Computed values

[r2SCAN meta-GGA] K2CsI2Br (space group Immm) (remark: without LO-TO splitting): ω_max(Γ) = 109 cm-1